{"compound": "atomic H adsorbed on Ru(0001) precovered with 12.6 O per nm²", "system": "1.59 nm² cell", "method": "r2SCAN+rVV10//rev-vdW-DF2", "remark": "the same calculation in rev-vdW-DF2 missed its lab check on clean surfaces; the clean surface's cell may differ in width", "shift in adsorption energy vs. the clean surface (positive if weaker) [eV]": 0.49}
{"compound": "AlH3(N(CH3)3) adsorbed on Mo(110) precovered with 5.3 Br per nm²", "system": "slab area 1.12 × 10⁻¹⁴ cm² per cell", "method": "rev-vdW-DF2", "remark": "this method missed its lab check on clean surfaces; the layer rearranges into a higher form than its reference, and a lower one may exist; it may split as it lands; an adsorbed state may be short-lived", "shift in adsorption energy vs. the clean surface (positive if weaker) [eV]": 0.67}
{"compound": "HCO on Rh(111) with 6.0 preadsorbed CO per nm²", "system": "slab area 1.01 × 10⁻¹⁴ cm² per cell", "method": "r2SCAN+rVV10//rev-vdW-DF2", "remark": "the same calculation in rev-vdW-DF2 missed its lab check on clean surfaces; an adsorbed state may be short-lived; the slab's lower magnetic state isn't used", "shift in adsorption energy vs. the clean surface (positive if weaker) [eV]": -0.01}